Calculated properties

Formula, Space group, Case, Functional, Remark, Binding energy for La_Hf¹⁺ + H_i¹⁺ -> (La_Hf-H_i)²⁺ (isolated defects minus complex) [eV]
monoclinic HfO2, P21/c, H–La defect pair (H_i–La_Hf), PBE0, the host may rearrange around La_Hf–H_i(+2); the host may rearrange around La_Hf(+1), 0.11